{"formula": "Na2PbTiO4", "sg": "C2", "case": "no spin", "xc": "r²SCAN", "density [g/cm^3]": 4.96, "cohesive energy of the solid [eV atom⁻¹]": 4.88}
{"formula": "BaC2O5", "sg": "#13", "xc": "r²SCAN", "formation energy from the elements [eV atom⁻¹]": -1.97}